First-principles data

compound & symmetry & method & remark & result \\
\hline
MgCd4Te5 & I-4 & r²SCAN & - & hole conductivity effective mass (directional harmonic mean) 0.268 m₀; modulus of rigidity (Hill average) 13.92 GPa; VRH-averaged elastic modulus E 37.37 GPa; elastic constant C11 54.83 GPa; elastic constant C12 30.04 GPa; elastic constant C13 34.06 GPa \\
Sr2SnTe3 & Immm & GGA-PBEsol & doubtful & hole conductivity effective mass (directional harmonic mean) 0.381 m₀ \\
Al4InNAs4 & Imm2 & GGA-PBEsol & doubtful: the gap is so narrow that the bands may be inverted & hole conductivity effective mass (directional harmonic mean) 0.353 m₀ \\
AuTlI2Br2 & C2/c & TASK & - & hole conductivity effective mass (directional harmonic mean) 1.192 m₀ \\